Relaxed structures from a DFT study of interstitial Zn at the Al core of the 30° Shockley partial in AlAs (F-43m)

They can include metastable forms and reference structures, such as a clean host or a free molecule. Learned potentials proposed many of the starting structures, and made any amorphous part.

The defect in the perfect supercell (Al288As288Zn), relaxed in r2SCAN:
577
Lattice="20.8685 -19.675 0 20.8685 19.675 0 0 0 16.0646" pbc="T T T"
As 20.868 -17.211 -0.001
Al 23.189 -16.394 0
As 16.229 -13.931 -0.001
As 23.188 -13.935 0
Al 18.549 -13.115 0
Al 25.507 -13.116 0
As 11.593 -10.656 0
As 18.549 -10.656 0
As 25.506 -10.657 0
Al 13.911 -9.835 0
Al 20.868 -9.838 0
Al 27.825 -9.838 0
As 13.913 -7.376 0
As 20.868 -7.379 0
As 27.824 -7.379 0
Al 9.279 -6.556 0
Al 16.232 -6.558 0
Al 23.187 -6.56 0
Al 30.142 -6.558 0
As 9.286 -4.097 0
As 16.234 -4.1 0
As 23.187 -4.102 0
As 30.139 -4.099 -0.001
Al 11.602 -3.279 0
Al 18.552 -3.281 0
Al 25.505 -3.282 0
Al 32.456 -3.278 -0.001
Al 4.803 -3.215 0.004
As 4.671 -0.773 -0.001
As 11.596 -0.821 0
As 18.551 -0.823 0
As 25.506 -0.824 0
As 32.459 -0.819 -0.001
Al 6.984 0.027 0
Al 13.913 -0.005 0
Al 20.87 -0.005 0
Al 27.823 -0.001 -0.001
Al 34.777 0.003 -0.002
As 6.972 2.481 0
As 13.908 2.452 0
As 20.869 2.453 0
As 27.824 2.458 0
As 34.779 2.462 -0.001
Al 9.288 3.292 0
Al 16.226 3.263 0
Al 23.19 3.269 0
Al 30.142 3.28 -0.001
Al 37.096 3.285 -0.001
As 9.281 5.748 0
As 16.218 5.717 0
As 23.189 5.726 0
As 30.142 5.739 0
Al 18.535 6.524 0
Al 11.598 6.563 0
Al 25.505 6.553 0
Al 32.46 6.56 -0.001
As 11.595 9.021 0
As 18.518 8.971 -0.001
As 25.507 9.014 0
Al 20.865 9.661 0.005
Al 13.914 9.838 0
Al 27.825 9.837 0
As 20.868 12.14 0.001
As 13.91 12.298 -0.001
As 27.828 12.297 0
Al 23.196 13.111 0
As 23.336 15.629 0.001
Al 19.708 -16.393 2.008
As 19.708 -13.934 2.008
As 26.667 -13.933 2.009
Al 15.069 -13.112 2.007
Al 22.028 -13.116 2.008
As 15.07 -10.654 2.007
As 22.028 -10.657 2.008
As 28.984 -10.656 2.008
Al 10.434 -9.836 2.008
Al 17.39 -9.837 2.008
Al 24.346 -9.838 2.008
As 10.436 -7.377 2.008
As 17.391 -7.378 2.008
As 24.346 -7.38 2.008
As 31.301 -7.378 2.008
Al 12.754 -6.556 2.008
Al 19.709 -6.56 2.008
Al 26.665 -6.56 2.008
Al 33.619 -6.557 2.008
As 5.845 -4.099 2.033
As 12.759 -4.098 2.009
As 19.71 -4.101 2.008
As 26.663 -4.102 2.007
As 33.614 -4.098 2.007
Al 8.15 -3.275 2.021
Al 15.076 -3.28 2.009
Al 22.028 -3.282 2.008
Al 28.98 -3.28 2.007
Al 35.93 -3.274 2.009
As 1.162 -0.811 2.007
As 8.126 -0.815 2.01
As 15.074 -0.822 2.009
As 22.029 -0.824 2.008
As 28.982 -0.82 2.007
As 35.936 -0.816 2.007
Al 3.487 0.007 2.009
Al 10.443 0.003 2.01
Al 17.392 -0.005 2.009
Al 24.347 -0.006 2.008
Al 31.3 0.001 2.007
Al 38.251 0.009 2.009
As 3.481 2.465 2.009
As 10.438 2.462 2.009
As 17.391 2.453 2.009
As 24.348 2.452 2.009
As 31.301 2.46 2.007
As 38.255 2.467 2.007
Al 5.801 3.284 2.008
Al 12.756 3.279 2.009
Al 19.71 3.269 2.01
Al 26.665 3.277 2.008
Al 33.619 3.282 2.007
As 12.753 5.738 2.009
As 19.71 5.726 2.009
As 26.665 5.736 2.008
As 33.62 5.741 2.007
Al 22.037 6.524 2.021
Al 8.117 6.56 2.008
Al 15.071 6.554 2.009
Al 28.983 6.559 2.008
As 15.069 9.014 2.009
As 22.044 8.971 2.033
As 28.984 9.018 2.008
Al 10.434 9.838 2.008
Al 17.388 9.827 2.009
Al 24.349 9.829 2.009
As 17.383 12.292 2.007
As 24.351 12.294 2.011
Al 19.703 13.098 2.016
Al 26.674 13.117 2.009
Al 22.043 16.408 2.015
As 19.651 15.618 2.098
Al 20.868 -19.669 4.02
As 20.868 -17.211 4.017
Al 23.187 -16.392 4.016
As 16.228 -13.93 4.015
As 23.187 -13.934 4.016
Al 18.548 -13.114 4.016
Al 25.506 -13.116 4.016
As 11.593 -10.655 4.016
As 18.549 -10.656 4.016
As 25.506 -10.657 4.016
Al 13.911 -9.833 4.015
Al 20.868 -9.838 4.016
Al 27.824 -9.838 4.016
As 13.913 -7.375 4.016
As 20.868 -7.379 4.016
As 27.823 -7.38 4.016
Al 9.28 -6.557 4.018
Al 16.232 -6.558 4.016
Al 23.187 -6.56 4.016
Al 30.141 -6.558 4.016
As 9.298 -4.098 4.028
As 16.235 -4.099 4.017
As 23.186 -4.102 4.015
As 30.137 -4.099 4.015
As 37.058 -4.099 4.032
Al 4.648 -3.276 4.018
Al 11.611 -3.277 4.023
Al 18.552 -3.281 4.017
Al 25.503 -3.282 4.015
Al 32.454 -3.277 4.016
As 4.641 -0.818 4.016
As 11.6 -0.818 4.018
As 18.552 -0.823 4.017
As 25.506 -0.824 4.016
As 32.459 -0.818 4.015
As 39.405 -0.78 4.032
Al 6.962 0.002 4.016
Al 13.918 0.001 4.017
Al 20.87 -0.006 4.017
Al 27.823 -0.001 4.015
Al 34.776 0.004 4.017
As 6.958 2.461 4.016
As 13.916 2.46 4.017
As 20.87 2.452 4.018
As 27.824 2.458 4.015
As 34.778 2.463 4.015
Al 9.277 3.28 4.016
Al 16.234 3.277 4.016
Al 23.192 3.262 4.023
Al 30.141 3.28 4.015
Al 37.095 3.287 4.015
As 9.275 5.739 4.017
As 16.232 5.737 4.017
As 23.195 5.716 4.028
As 30.142 5.74 4.015
Al 11.594 6.558 4.016
Al 18.552 6.552 4.016
Al 25.507 6.553 4.018
Al 32.46 6.561 4.015
As 11.592 9.017 4.017
As 18.55 9.013 4.017
As 25.508 9.014 4.018
Al 13.91 9.836 4.016
Al 20.87 9.827 4.018
Al 27.826 9.837 4.018
As 13.908 12.296 4.017
As 20.873 12.291 4.019
As 27.829 12.297 4.018
Al 16.225 13.116 4.02
Al 23.192 13.114 4.018
As 23.194 15.574 4.019
Al 18.474 16.45 4.12
Al 19.706 -16.391 6.025
As 19.708 -13.933 6.024
As 26.665 -13.937 6.024
Al 15.068 -13.108 6.021
Al 22.027 -13.115 6.024
As 15.07 -10.651 6.022
As 22.027 -10.657 6.024
As 28.983 -10.659 6.024
Al 10.435 -9.837 6.025
Al 17.39 -9.836 6.024
Al 24.346 -9.838 6.024
As 10.438 -7.378 6.026
As 17.391 -7.377 6.024
As 24.345 -7.38 6.024
As 31.299 -7.379 6.024
Al 12.756 -6.557 6.025
Al 19.71 -6.559 6.024
Al 26.664 -6.561 6.023
Al 33.616 -6.557 6.025
As 5.802 -4.098 6.026
As 12.764 -4.098 6.029
As 19.712 -4.101 6.024
As 26.66 -4.103 6.022
As 33.598 -4.098 6.03
Al 8.123 -3.278 6.026
Al 15.08 -3.279 6.027
Al 22.029 -3.282 6.024
Al 28.976 -3.28 6.021
Al 35.911 -3.275 6.035
As 1.159 -0.817 6.025
As 8.119 -0.819 6.025
As 15.076 -0.82 6.025
As 22.03 -0.824 6.025
As 28.981 -0.821 6.022
As 35.932 -0.814 6.026
Al 3.479 0.001 6.024
Al 10.438 0.001 6.024
Al 17.394 -0.001 6.025
Al 24.349 -0.008 6.026
Al 31.298 0.002 6.022
Al 38.245 0.026 6.035
As 24.352 2.448 6.029
As 3.478 2.46 6.024
As 10.436 2.46 6.024
As 17.393 2.458 6.025
As 31.3 2.461 6.022
As 38.25 2.481 6.03
Al 5.797 3.279 6.024
Al 12.755 3.279 6.024
Al 19.712 3.276 6.024
Al 26.667 3.276 6.025
Al 33.617 3.283 6.022
As 12.754 5.739 6.024
As 19.711 5.736 6.025
As 26.668 5.736 6.026
As 33.62 5.742 6.022
Al 8.115 6.558 6.024
Al 15.073 6.558 6.024
Al 22.03 6.552 6.026
Al 28.985 6.558 6.025
As 15.071 9.017 6.024
As 22.03 9.013 6.026
As 28.985 9.017 6.025
Al 10.432 9.837 6.025
Al 17.39 9.836 6.024
Al 24.348 9.836 6.025
As 17.388 12.296 6.025
As 24.348 12.296 6.026
Al 19.706 13.116 6.026
Al 26.668 13.117 6.025
As 19.709 15.576 6.042
Al 22.027 16.399 6.025
Al 20.863 -19.672 8.031
As 20.866 -17.213 8.032
Al 23.186 -16.395 8.032
As 16.225 -13.918 8.031
As 23.186 -13.936 8.032
Al 18.548 -13.112 8.032
Al 25.505 -13.118 8.032
As 11.595 -10.656 8.032
As 18.549 -10.654 8.032
As 25.505 -10.659 8.032
Al 13.912 -9.835 8.032
Al 20.868 -9.837 8.032
Al 27.823 -9.84 8.032
As 13.915 -7.376 8.032
As 20.869 -7.379 8.032
As 27.821 -7.381 8.032
Al 9.277 -6.558 8.033
Al 16.234 -6.558 8.032
Al 23.187 -6.56 8.032
Al 30.138 -6.56 8.032
As 9.28 -4.098 8.033
As 16.239 -4.099 8.033
As 23.187 -4.102 8.032
As 30.125 -4.101 8.031
As 37.09 -4.095 8.03
Al 4.64 -3.279 8.033
Al 11.599 -3.278 8.033
Al 18.556 -3.28 8.032
Al 25.505 -3.285 8.032
Al 32.435 -3.276 8.03
As 4.639 -0.819 8.032
As 11.597 -0.819 8.033
As 18.553 -0.821 8.032
As 25.508 -0.828 8.032
As 32.453 -0.817 8.031
As 39.411 -0.812 8.03
Al 6.958 0 8.032
Al 13.916 0 8.032
Al 20.872 -0.003 8.032
Al 27.824 -0.002 8.032
Al 34.77 0.008 8.03
As 6.957 2.46 8.032
As 13.915 2.46 8.032
As 20.871 2.457 8.032
As 27.826 2.457 8.032
As 34.775 2.467 8.031
Al 9.276 3.279 8.032
Al 16.233 3.278 8.032
Al 23.19 3.274 8.032
Al 30.143 3.28 8.032
Al 37.087 3.303 8.03
As 9.275 5.738 8.032
As 16.232 5.738 8.032
As 23.19 5.734 8.033
As 30.144 5.739 8.032
Al 11.594 6.558 8.032
Al 18.551 6.556 8.032
Al 25.507 6.556 8.033
Al 32.462 6.56 8.032
As 11.593 9.017 8.032
As 18.551 9.017 8.032
As 25.507 9.016 8.033
Al 13.912 9.838 8.032
Al 20.87 9.835 8.033
Al 27.826 9.838 8.033
As 13.909 12.298 8.032
As 20.868 12.296 8.033
As 27.827 12.297 8.033
Al 16.226 13.12 8.031
Al 23.187 13.117 8.033
As 23.188 15.577 8.033
Al 18.541 16.402 8.029
Al 19.706 -16.391 10.038
As 19.708 -13.932 10.039
As 26.665 -13.937 10.04
Al 15.068 -13.108 10.042
Al 22.027 -13.115 10.04
As 15.07 -10.651 10.042
As 22.027 -10.657 10.04
As 28.983 -10.659 10.04
Al 10.435 -9.837 10.04
Al 17.39 -9.836 10.041
Al 24.346 -9.838 10.04
As 10.437 -7.378 10.04
As 17.391 -7.378 10.041
As 24.346 -7.38 10.04
As 31.299 -7.379 10.039
Al 12.756 -6.557 10.04
Al 19.71 -6.559 10.04
Al 26.664 -6.561 10.041
Al 33.615 -6.557 10.038
As 5.801 -4.098 10.04
As 12.764 -4.098 10.036
As 19.712 -4.101 10.041
As 26.661 -4.103 10.042
As 33.596 -4.098 10.031
Al 8.122 -3.278 10.04
Al 15.08 -3.279 10.038
Al 22.029 -3.282 10.04
Al 28.976 -3.28 10.042
Al 35.908 -3.275 10.024
As 1.158 -0.817 10.039
As 8.118 -0.819 10.04
As 15.076 -0.82 10.04
As 22.03 -0.824 10.04
As 28.981 -0.821 10.041
As 35.932 -0.814 10.035
Al 3.479 0.001 10.04
Al 10.438 0.001 10.04
Al 17.394 -0.001 10.04
Al 24.349 -0.008 10.039
Al 31.298 0.002 10.04
Al 38.244 0.029 10.024
As 24.351 2.449 10.036
As 3.478 2.46 10.04
As 10.436 2.46 10.04
As 17.393 2.458 10.04
As 31.3 2.461 10.041
As 38.249 2.483 10.031
Al 5.797 3.279 10.04
Al 12.755 3.279 10.04
Al 19.712 3.276 10.04
Al 26.666 3.277 10.04
Al 33.618 3.283 10.04
As 12.754 5.739 10.04
As 19.711 5.736 10.04
As 26.667 5.736 10.04
As 33.62 5.742 10.041
Al 8.115 6.557 10.04
Al 15.073 6.558 10.04
Al 22.03 6.553 10.04
Al 28.985 6.558 10.04
As 15.071 9.018 10.04
As 22.029 9.013 10.04
As 28.985 9.018 10.04
Al 10.432 9.837 10.04
Al 17.39 9.836 10.04
Al 24.347 9.836 10.041
As 17.388 12.297 10.039
As 24.348 12.296 10.039
Al 19.705 13.118 10.04
Al 26.667 13.117 10.041
As 19.707 15.578 10.017
Al 22.026 16.399 10.039
Al 18.463 16.457 11.931
Al 20.867 -19.669 12.043
As 20.867 -17.211 12.046
Al 23.187 -16.392 12.048
As 16.228 -13.93 12.048
As 23.187 -13.934 12.048
Al 18.548 -13.114 12.048
Al 25.506 -13.116 12.048
As 11.593 -10.655 12.049
As 18.549 -10.656 12.048
As 25.506 -10.657 12.048
Al 13.911 -9.834 12.049
Al 20.868 -9.838 12.048
Al 27.824 -9.838 12.048
As 13.913 -7.376 12.049
As 20.869 -7.379 12.049
As 27.823 -7.38 12.048
Al 9.28 -6.557 12.047
Al 16.232 -6.558 12.048
Al 23.187 -6.56 12.049
Al 30.141 -6.559 12.048
As 9.296 -4.098 12.038
As 16.235 -4.099 12.048
As 23.186 -4.102 12.049
As 30.137 -4.1 12.048
As 37.052 -4.099 12.026
Al 4.646 -3.276 12.049
Al 11.61 -3.277 12.043
Al 18.552 -3.281 12.048
Al 25.504 -3.283 12.049
Al 32.453 -3.277 12.047
As 4.641 -0.818 12.048
As 11.6 -0.818 12.047
As 18.552 -0.823 12.048
As 25.506 -0.824 12.048
As 32.458 -0.818 12.048
As 39.402 -0.774 12.026
Al 6.962 0.002 12.049
Al 13.918 0.001 12.047
Al 20.87 -0.005 12.047
Al 27.823 -0.001 12.048
Al 34.776 0.004 12.044
As 6.958 2.461 12.048
As 13.915 2.46 12.048
As 20.87 2.452 12.047
As 27.824 2.458 12.049
As 34.778 2.463 12.048
Al 9.277 3.28 12.048
Al 16.234 3.277 12.048
Al 23.192 3.263 12.043
Al 30.142 3.28 12.048
Al 37.095 3.287 12.047
As 9.275 5.739 12.048
As 16.232 5.737 12.048
As 23.195 5.718 12.038
As 30.143 5.739 12.049
Al 11.594 6.558 12.048
Al 18.552 6.553 12.049
Al 25.508 6.554 12.047
Al 32.461 6.561 12.049
As 11.592 9.017 12.048
As 18.55 9.014 12.048
As 25.507 9.015 12.048
Al 13.91 9.836 12.048
Al 20.869 9.829 12.049
Al 27.826 9.837 12.048
As 13.908 12.296 12.046
As 20.872 12.293 12.047
As 27.828 12.297 12.048
Al 16.225 13.117 12.043
Al 23.19 13.115 12.046
As 23.192 15.575 12.047
As 19.641 15.625 13.948
As 5.842 -4.097 14.035
Al 8.148 -3.275 14.045
Al 22.036 6.526 14.045
As 22.041 8.975 14.035
Al 19.707 -16.393 14.055
As 19.708 -13.934 14.056
As 26.667 -13.933 14.056
Al 15.069 -13.112 14.056
Al 22.028 -13.116 14.056
As 15.07 -10.654 14.057
As 22.028 -10.657 14.056
As 28.984 -10.656 14.056
Al 10.434 -9.836 14.056
Al 17.39 -9.836 14.056
Al 24.346 -9.838 14.056
As 10.436 -7.377 14.056
As 17.391 -7.378 14.056
As 24.346 -7.38 14.056
As 31.301 -7.378 14.056
Al 12.754 -6.556 14.056
Al 19.709 -6.56 14.056
Al 26.665 -6.56 14.056
Al 33.619 -6.557 14.055
As 12.759 -4.098 14.056
As 19.71 -4.101 14.057
As 26.663 -4.102 14.057
As 33.613 -4.098 14.055
Al 15.076 -3.28 14.056
Al 22.028 -3.282 14.057
Al 28.98 -3.28 14.056
Al 35.929 -3.274 14.051
As 1.161 -0.813 14.055
As 8.126 -0.815 14.055
As 15.074 -0.822 14.056
As 22.029 -0.824 14.056
As 28.982 -0.82 14.056
As 35.936 -0.816 14.054
Al 3.486 0.006 14.055
Al 10.443 0.003 14.055
Al 17.392 -0.005 14.056
Al 24.347 -0.006 14.056
Al 31.3 0.001 14.056
Al 38.251 0.01 14.051
As 3.481 2.464 14.056
As 10.438 2.463 14.056
As 17.391 2.453 14.056
As 24.348 2.452 14.056
As 31.301 2.46 14.056
As 38.255 2.468 14.055
Al 5.801 3.283 14.056
Al 12.756 3.279 14.056
Al 19.71 3.269 14.055
Al 26.665 3.277 14.056
Al 33.619 3.282 14.056
As 12.753 5.738 14.056
As 19.709 5.727 14.055
As 26.665 5.736 14.056
As 33.62 5.741 14.056
Al 8.117 6.56 14.056
Al 15.072 6.554 14.056
Al 28.983 6.559 14.056
As 15.069 9.015 14.056
As 28.984 9.018 14.056
Al 10.434 9.838 14.056
Al 17.389 9.829 14.055
Al 24.348 9.83 14.057
As 17.385 12.293 14.055
As 24.35 12.295 14.053
Al 19.705 13.107 14.051
Al 26.672 13.118 14.057
Al 22.036 16.404 14.051
Al 20.869 -19.668 16.063
As 37.087 -4.099 16.062
As 39.415 -0.807 16.062
Al 16.227 13.115 16.063
Zn 20.888 14.744 16.054
Al 18.526 16.413 16.058
